Calculated properties

* Ir3WO8 (space group Immm): GGA-PBEsol (remark: doubtful: the cell and its end members may not have kept one structure) mixing energy relative to IrO$_2$ and WO$_2$ in the P42/mnm structure -6.177 meV atom⁻¹